Computed values

BaCoSeSO₈ (space group Cm) / r2SCAN / net magnetic moment μ: 0.2 μB per atom